Computed values

H1 Na1 Se1 Zn1 (R-3m) by r2SCAN+SOC -> electron band mass 0.21 m0
NbIrSi (F-43m) by DFT (PBEsol) -> electron band mass 0.20 m0
Ba4 Ge1 O8 Si1 (Pmn21) by r2SCAN-L -> electron band mass 0.49 m0
Ba1 O6 Sr1 Zr2 (I-42m) by DFT-LDA -> electron band mass 0.66 m0
Be1 Hg2 Mg1 Te4 (I-42m) by r2SCAN+SOC -> electron band mass 0.09 m0
SnGeSi2O8 (Cmmm) by DFT (PBEsol) -> electron band mass 0.30 m0
Al2 Bi2 Ga3 Sb3 (C2) by r2SCAN+D4 -> electron band mass 0.02 m0
Al1 Hg1 I1 Te1 (P3m1) by r2SCAN meta-GGA -> electron band mass 0.32 m0
LiBiTi2O6 (P4mm) by vdW-DF3-opt1 (remark: doubtful) -> electron band mass 0.95 m0
Ag1 Sc1 Se2 (P-421m) by DFT-LDA -> electron band mass 0.74 m0
Cd1 K1 Li1 S2 (P3m1) by r2SCAN meta-GGA -> electron band mass 0.25 m0
Ac1 Te6 Tl3 Y2 (C2/m) by r2SCAN meta-GGA -> electron band mass 0.62 m0
SrCaTi2SnO8 (Cm) by r2SCAN meta-GGA (remark: doubtful) -> electron band mass 2.34 m0
Cs2SiGeH6 (Pm) by mBJ -> electron band mass 0.89 m0
Hf1 N1 O2 Y1 (I212121) by r2SCAN meta-GGA -> electron band mass 0.58 m0
Ag4 Br1 I3 (I-42m) by r2SCAN meta-GGA -> electron band mass 0.21 m0